Calculated properties

CrPt$_{2}$Au (space group #123) | r²SCAN | principal EFG component V$_{zz}$ at the Au site: -7.34 ×10²¹ V/m² | Au quadrupolar asymmetry parameter η$_{Q}$: 0.00 | magnitude of e²qQ/h at the Au site: 97.1 MHz | max. NQR freq. (Au): 48.5 MHz
Y$_{3}$Mg$_{3}$Ag$_{2}$Au (space group #189) | r²SCAN | principal EFG component V$_{zz}$ at the Au site: 2.68 ×10²¹ V/m² | Au quadrupolar asymmetry parameter η$_{Q}$: 0.00 | magnitude of e²qQ/h at the Au site: 35.5 MHz | max. NQR freq. (Au): 17.7 MHz
ordered GeTe$_{0.8}$Se$_{0.2}$ (space group #12) | r2SCAN with spin–orbit coupling (remark: The undoped crystal's own electrons and holes change the coefficient by 10 μV/K or more up to 10¹⁸ per cm³ at 300 K, up to 10¹⁹ at 600 K and up to 10²⁰ at 900 K, and the second set's often at heavier doping and lower temperature too. Those values hang on the gap, and on giving electrons and holes the same relaxation time. r2SCAN usually makes a gap too narrow. HSE06 gives these bands a gap of 0.27 eV) | second-largest eigenvalue of the σ/τ tensor at zero doping and 900 K: 13 ×10¹⁸ per Ω m s
Co$_{3}$Si (space group #59) | r2SCAN with spin–orbit coupling | MCA constant: 1.53 MJ/m³ | magneto-crystalline anisotropy energy E$_{MCA}$: 0.13 meV per magnetic atom | anisotropy field: 3.4 T | κ (magnetic hardness): 1.24 | theoretical (BH)_max: 251 kJ/m³